DFT results

PBE+D3(BJ) gives Sr₆N₂BiSb (Fm-3m) (remark: doubtful: it includes the strain energy of another functional's geometry) an energy of mixing from Sr3NSb and Sr3NBi in the Pm-3m structure of 0.636 meV/atom.